formula	space group	method	VBM offset between the two spin channels [eV]	opposite-spin CBM relative to the overall CBM [eV]
CsKTcO₄	P2₁/m	DFT-r2SCAN	3.35	0.41